DFT results

1. bixbyite In2O3 (Ia-3), Cd atom occupying an In lattice site, charge 0, spin 1/2, on the In site with 6 O at a mean 2.19 Å, about C2 symmetry, nucleus: In with 6 O at 2.13 to 2.20 Å, 4.14 Å from the atom with the most spin, mean of 2 alike: HSE06 (remark: the isotropic part lacks core polarization) principal ¹¹⁵In hyperfine coupling constant of smallest magnitude -27.1 MHz, ¹¹⁵In A-tensor principal component (middle in magnitude) -27.2 MHz, ¹¹⁵In hyperfine A-tensor eigenvalue with the largest absolute value -28.6 MHz